Sr₂HfSnO₆ [P4/mbm]
functional: SevenNet-l3i5 (machine-learned potential)
heat of formation: -2.81 eV/atom

ScAgV₂O₆ [I-42m]
functional: PBEsol
heat of formation: -2.24 eV/atom

ZrSSe [R3m]
functional: TPSS
remark: doubtful: it includes the strain energy of another functional's geometry
heat of formation: -1.32 eV/atom

AgAl₃ [Pm-3m]
functional: PET-OMAD-S (machine-learned potential)
heat of formation: 0.03 eV/atom

WSn₂S₆ [P-3m1]
functional: r2SCAN
remark: doubtful: it includes the strain energy of another functional's geometry
heat of formation: -0.47 eV/atom

2H-SiC [P63mc], started as wurtzite
functional: SCAN
remark: doubtful: it includes the strain energy of another functional's geometry
heat of formation: -0.30 eV/atom
experiment: SiC (3C, F-43m): formation enthalpy = -62.7 kJ/mol (298 K)

CaCl2-type VO2 [Pnnm]
functional: PW91
remark: doubtful: it includes the strain energy of another functional's geometry
heat of formation: -2.35 eV/atom
experiment: V2O4 (lenoblite): formation enthalpy = -1435 kJ/mol (298 K)

LiAlHf₂O₆ [Pmm2]
functional: SevenNet-0 (machine-learned potential)
heat of formation: -2.93 eV/atom